{"formula": "Zr3SnO8", "sg": "I-42m", "xc": "DFT (r2SCAN)", "remark": "doubtful: the cell and its end members may not have kept one structure", "excess enthalpy over a mechanical mixture of P42/nmc ZrO2 and P42/nmc SnO2 [meV/atom]": -10.97}